Na2PdPtO4 (space group #10)
functional: DFT (r2SCAN)
number of 4d electrons per palladium atom in filled states: 8.6
Pd 4d-band center vs. VBM (occupied states): -2.20 eV
number of 5d electrons per platinum atom in filled states: 7.7
Pt 5d-band center vs. VBM (occupied states): -3.88 eV
number of 2p electrons per oxygen atom in filled states: 5.0
O 2p-band center vs. VBM (occupied states): -3.86 eV

Ca2Pd4CuSb3 (space group P-4m2)
functional: DFT (r2SCAN)
number of 4d electrons per palladium atom in filled states: 9.4
centroid of the occupied Pd 4d PDOS (EF = 0): -3.35 eV
number of 3d electrons per copper atom in filled states: 9.8
centroid of the occupied Cu 3d PDOS (EF = 0): -2.28 eV
number of 5s electrons per antimony atom in filled states: 1.6
centroid of the occupied Sb 5s PDOS (EF = 0): -9.95 eV

nickel(II) metavanadate (space group #2)
functional: r2SCAN+U
number of 3d electrons per nickel atom in filled states: 8.1
Ni 3d-band center vs. VBM (occupied states): -2.58 eV
number of 3d electrons per vanadium atom in filled states: 2.9
V 3d-band center vs. VBM (occupied states): -3.66 eV
number of 2p electrons per oxygen atom in filled states: 4.8
O 2p-band center vs. VBM (occupied states): -2.93 eV

Sr3AlTi2O9 (space group #164)
functional: DFT (r2SCAN)
number of 3p electrons per aluminum atom in filled states: 0.6
centroid of the occupied Al 3p PDOS (EF = 0): -3.79 eV
number of 3d electrons per titanium atom in filled states: 2.0
centroid of the occupied Ti 3d PDOS (EF = 0): -3.18 eV
number of 2p electrons per oxygen atom in filled states: 5.1
centroid of the occupied O 2p PDOS (EF = 0): -2.14 eV

K3AgCr2O8 (space group P-3m1)
functional: DFT (r2SCAN)
number of 3p electrons per potassium atom in filled states: 6.0
K 3p-band center vs. VBM (occupied states): -11.92 eV
number of 4d electrons per silver atom in filled states: 9.8
Ag 4d-band center vs. VBM (occupied states): -1.26 eV
number of 3d electrons per chromium atom in filled states: 3.9
Cr 3d-band center vs. VBM (occupied states): -4.22 eV

ordered KCuSe0.5S0.5 (space group #38)
functional: r2SCAN+rVV10
number of 3p electrons per sulfur atom in filled states: 5.1
S 3p-band center vs. VBM (occupied states): -2.84 eV

YMoGe (space group #62)
functional: DFT (r2SCAN)
number of 4d electrons per yttrium atom in filled states: 2.1
centroid of the occupied Y 4d PDOS (EF = 0): -1.93 eV
number of 4d electrons per molybdenum atom in filled states: 5.2
centroid of the occupied Mo 4d PDOS (EF = 0): -1.99 eV
number of 4s electrons per germanium atom in filled states: 1.3
centroid of the occupied Ge 4s PDOS (EF = 0): -8.79 eV

Nb5Ru6Ga (space group #12)
functional: DFT (r2SCAN)
number of 4d electrons per niobium atom in filled states: 4.0
centroid of the occupied Nb 4d PDOS (EF = 0): -3.17 eV
number of 4d electrons per ruthenium atom in filled states: 7.3
centroid of the occupied Ru 4d PDOS (EF = 0): -3.05 eV
number of 4s electrons per gallium atom in filled states: 1.1
centroid of the occupied Ga 4s PDOS (EF = 0): -7.73 eV

V3CrC (space group #12)
functional: DFT (r2SCAN)
number of 3d electrons per vanadium atom in filled states: 3.9
centroid of the occupied V 3d PDOS (EF = 0): -2.12 eV
number of 3d electrons per chromium atom in filled states: 5.2
centroid of the occupied Cr 3d PDOS (EF = 0): -1.79 eV
number of 2p electrons per carbon atom in filled states: 3.3
centroid of the occupied C 2p PDOS (EF = 0): -4.47 eV

CaAuCd (space group #62)
functional: DFT (r2SCAN)
number of 5d electrons per gold atom in filled states: 9.8
centroid of the occupied Au 5d PDOS (EF = 0): -4.77 eV
number of 4d electrons per cadmium atom in filled states: 10
centroid of the occupied Cd 4d PDOS (EF = 0): -9.15 eV

Ta3Nb2Au2 (space group #2)
functional: DFT (r2SCAN)
number of 5d electrons per tantalum atom in filled states: 4.1
centroid of the occupied Ta 5d PDOS (EF = 0): -2.00 eV
number of 4d electrons per niobium atom in filled states: 4.3
centroid of the occupied Nb 4d PDOS (EF = 0): -1.93 eV
number of 5d electrons per gold atom in filled states: 9.5
centroid of the occupied Au 5d PDOS (EF = 0): -5.32 eV

Nb3MoGa (space group #74)
functional: DFT (r2SCAN)
number of 4d electrons per niobium atom in filled states: 4.2
centroid of the occupied Nb 4d PDOS (EF = 0): -2.19 eV
number of 4d electrons per molybdenum atom in filled states: 5.2
centroid of the occupied Mo 4d PDOS (EF = 0): -2.28 eV
number of 4s electrons per gallium atom in filled states: 1.0
centroid of the occupied Ga 4s PDOS (EF = 0): -7.26 eV